First-principles data

| Compound | Space group | Case | Method | Remark | Result |
|---|---|---|---|---|---|
| MoSc2O6 | P42/mnm, no. 136 | neutral scandium-site vacancy, 36-atom simulation cell | hybrid DFT (HSE06) | - | theoretical HOMO-LUMO gap 1.865 eV; net spin magnetisation per cell 1 μB; largest on-site spin moment 0.964 μB |
| Ga6InAs6Sb | Cm, no. 8 | neutral gallium-site vacancy (site 3 of 6), 42-atom simulation cell | DFT (PBEsol) | - | theoretical HOMO-LUMO gap 0.000 eV |
| In2NP | Cm, no. 8 | - | r2SCAN+rVV10 | - | theoretical HOMO-LUMO gap 0.000 eV |
| ordered Sc0.5In0.5N | C2/c, no. 15 | neutral interstitial nitrogen, 32-atom simulation cell | DD-r2SCANH | - | theoretical HOMO-LUMO gap 1.074 eV; net spin magnetisation per cell 1 μB; largest on-site spin moment 0.261 μB |
| SrSn4Se5 | C2/m | Sb substituting for Se (site 2 of 3), 1 in 15 | hybrid DFT (HSE06) | - | theoretical HOMO-LUMO gap 0.000 eV |
| NiCo2Rb2S4 | Fmmm, no. 69 | neutral cobalt-site vacancy, 36-atom simulation cell | hybrid DFT (HSE06) | - | theoretical HOMO-LUMO gap 1.389 eV; net spin magnetisation per cell 9 μB; largest on-site spin moment 1.911 μB |
| filled skutterudite Fe4ThP12 | - | neutral thorium antisite on the iron site, 34-atom simulation cell | hybrid DFT (HSE06) | - | theoretical HOMO-LUMO gap 0.168 eV |
| In5Al2Sb7 | P1 | - | HLE17 | - | theoretical HOMO-LUMO gap 0.018 eV |
| beta-diarsenic tritelluride | - | substitutional sulfur on the arsenic site, substituted fraction x = 1/14 | rVV10 | - | theoretical HOMO-LUMO gap 0.000 eV |
| indium gallium zinc oxide | R3m, no. 160 | substitutional lead on the indium site, substituted fraction x = 1/4 | optPBE-vdW | - | theoretical HOMO-LUMO gap 0.000 eV |
| Al2GaAsSb2 | P3m1, no. 156 | substitutional zinc on the aluminum site (site 1 of 4), substituted fraction x = 1/16 | DFT (PBEsol) | - | theoretical HOMO-LUMO gap 0.000 eV |
| ordered W0.8Mo0.2S2 | R3m, no. 160 | substitutional phosphorus on the sulfur site (site 5 of 10), substituted fraction x = 1/30 | HSE06+D3(BJ) | - | theoretical HOMO-LUMO gap 0.000 eV |
| ZnHg2Cd2Se5 | I-4m2, no. 119 | - | vdW-DF-cx | - | theoretical HOMO-LUMO gap 0.000 eV |
| Zn4RuHf5 | P4/mmm, no. 123 | - | hybrid DFT (HSE06) | - | theoretical HOMO-LUMO gap 0.000 eV |
| Ga3In2P2As3 | Cm, no. 8 | substitutional germanium on the indium site (next to 3 As and 1 P), substituted fraction x = 1/6 | vdW-DF3-opt2 | - | theoretical HOMO-LUMO gap 0.000 eV |
| RuLaBa2O6 | P-1, no. 2 | substitutional rubidium on the barium site, substituted fraction x = 1/6 | HISS | not the ground state | theoretical HOMO-LUMO gap 0.952 eV; net spin magnetisation per cell 8 μB |